Rb3PaPu2Te6 (C2/m, no. 12) by r2SCAN+rVV10 -> minimum protactinium–tellurium bond distance d_min 3.12 angstrom, minimum plutonium–tellurium bond distance d_min 3.20 angstrom, minimum rubidium–tellurium bond distance d_min 3.61 angstrom
CoPdTe4 (P2/m, no. 10) by r2SCAN+rVV10 -> enthalpy of formation -0.3 eV atom⁻¹
CaNiSi2 (Cmcm) by r²SCAN -> energy width ΔE of the hyperbolic window 0.00 eV, average interband dielectric loss factor ε″ over the 800–2500 nm band 20
Sr2RhSbO6 (P21/c) by HSE06 -> calculated minimum direct energy gap 2.03 eV, calculated energy gap including spin-orbit interaction 2.00 eV, calculated direct band gap with SOC 2.00 eV
La2CoGeO6 (R-3) by r2SCAN+U shifted to the HSE06 gap -> ordinary index n_o at 589 nm (E ⊥ c) 2.14, index of refraction along c at a wavelength of 589 nm 2.08
Sr6CoRu2O12 (C2/m) by r2SCAN+U -> spacing between the uppermost valence band and the next one of like spin 0.00 eV
La2Ru3Zn (R-3m) by r²SCAN -> minimum ruthenium–zinc bond distance d_min 2.71 angstrom, minimum lanthanum–ruthenium bond distance d_min 3.18 angstrom
CrN (P6_3/mmc, no. 194) by r²SCAN -> average spin moment m_s per Cr site including the moments it induces 2.46 μB
Ag4SCl2 (P2_1/m, no. 11) by r2SCAN+rVV10 -> energy above the convex hull 74 meV/atom, cohesive energy E_c 2.99 eV atom⁻¹, D_calc 5.80 g/cm^3
Y2CoGe (Amm2, no. 38) by r²SCAN -> bare plasma frequency ω_pl 2.32 eV, rms band velocity at the Fermi level 2.76 ×10⁵ m/s, ρ_0λ product 27.4 ×10⁻¹⁶ Ω m², lowest Drude plasma frequency 1.57 eV, maximum Drude plasma frequency 2.73 eV, best-axis ρλ 21.5 ×10⁻¹⁶ Ω m²
NiPt5 (P-62m, no. 189) by r²SCAN -> average interband dielectric loss factor ε″ over the 800–2500 nm band 60
EuPtH6 (R-3m, no. 166) by r²SCAN -> DOS at the Fermi level 0.038 per eV per atom
Sr2Mg6RhIr (Fm-3m, no. 225) by r²SCAN -> volume per atom 26 Å³/atom
ZnP4 (P2_1/c, no. 14) by r²SCAN -> elastic constant C46 -6.1 GPa
Y2Ni2Si2C (C2/m) by r²SCAN -> imaginary part of the interband dielectric function at 0.5 eV 52, imaginary part of the interband dielectric function at 0.75 eV 33, imaginary part of the interband dielectric function at 1 eV 25, imaginary part of the interband dielectric function at 1.25 eV 20, imaginary part of the interband dielectric function at 1.5 eV 14, imaginary part of the interband dielectric function at 2 eV 12
Ga2Al2Sn (I4/mmm, no. 139) by r²SCAN -> colour parameter L* 93, CIELAB a* -1, CIE 1976 b* coordinate 0.00, chroma in the CIE L*a*b* colour space 1